Computed values

formula & system & theory & remark & result \\
\hline
thermal ALD of Mo on the Mo(110) surface from alternating pulses of Mo(CO)6 and 1,3-cyclohexadiene (CHD) & doses: 10 Pa for 2 s then 100 Pa for 10 s, with 5 s purges, chd: 1,3-cyclohexadiene & a mean-field microkinetic model on r²SCAN+rVV10//rev-vdW-DF2 (worse than guessing on published processes) & this model missed its lab check; the model has no sink for the precursor's carbon, so any that stays limits growth; saturation is unsure, as dense layers rebuild the surface; unlimited, CVD-like growth from an endless supply of gas, with solid C favoured & net Mo growth per cycle (400 °C) 680 atoms/nm² \\
thermal (non-plasma) ALD of MoSi$_2$ on the Mo/Si-terminated tetragonal MoSi$_2$(110) surface, Mo(C$_6$H$_6$)$_2$ first, then SiH$_3$N(CH$_3$)$_2$ & doses: 10 Pa for 2 s then 100 Pa for 10 s, with 5 s purges & a mean-field microkinetic model on rev-vdW-DF2 (worse than guessing on published processes) & this model missed its lab check; the model has no sink for the precursor's carbon, so any that stays limits growth; no growth of MoSi2, with solid C favoured; that may be false, as this functional puts deposition too far uphill & net Mo growth per cycle (200 °C) 0.00 atoms/nm²; net Si growth per cycle (200 °C) 0.00 atoms/nm²; net Mo growth per cycle (300 °C) 0.00 atoms/nm²; net Si growth per cycle (300 °C) 0.00 atoms/nm²; net Mo growth per cycle (400 °C) 0.00 atoms/nm²; net Si growth per cycle (400 °C) 0.00 atoms/nm² \\